First-principles data

With HSE06, we obtain for Ti on Hf's site next to interstitial N in monoclinic HfO2 (space group P21/c) (charge 0, spin 1/2, about C1 symmetry, nucleus: N with 1 O at 1.32 Å, 1 Ti at 2.04 Å and 2 Hf at 2.24 to 2.45 Å, part of the defect and with the most spin) (remark: this charge is never the stable one) an integrated p spin density inside the atomic PAW sphere of 0.374 electrons.